Computed values

| formula | space group | case | functional | remark | work function [eV] | expt. |
|---|---|---|---|---|---|---|
| disilicon carbide (Si₂C) | C222₁, orthorhombic | (010) surface, 11.0 Å thick layer | DFT (PBE) | doubtful: the cells may differ in a second way, such as a distortion that only some of them made, so their differences needn't come from the stated change | 4.7 | - |
| ordered W₀.₅Mo₀.₅Si₂(100) surface | C2/m, monoclinic | 15.8 Å thick layer | DFT (PBEsol) | - | 4.5 | - |
| AgCuAu₂Sn₂(100) surface | Immm, orthorhombic | 6.0 Å thick layer | DFT (PBE) | - | 4.3 | - |
| L12 VPt₃(111) surface | - | 4.5 Å thick layer | DFT (r2SCAN) | doubtful | 5.4 | - |
| hcp gold(0001) surface | - | 7.3 Å thick layer | DFT (LDA) | - | 5.5 | Au (Fm-3m): work function = 5.22 eV |
| Li₃Ga₂(0001) surface | R-3m, rhombohedral | 4.6 Å thick layer | DFT (PBEsol) | - | 2.8 | - |
| Si3CGe2 | Imm2 | (100) surface, 5.4 Å film | DFT (PBE) | - | 4.9 | - |
| HfTi5N6 | C2/m | (100) surface, 13.5 Å film | DFT (r2SCAN) | - | 3.1 | - |